Calculated properties

- rhombohedral Bi(11-20), 11.5 Å film: PET-OMat-S (machine-learned potential) E_surf 0.5 J/m^2 [measured: Bi (phase not stated): mean surface energy = 0.521 J/m² (512 K, in vacuum or argon)]
- In3PAs2(110) in C222_1, 17.1 Å film: TPSS (remark: doubtful: it includes the strain energy of another functional's geometry) E_surf 0.7 J/m^2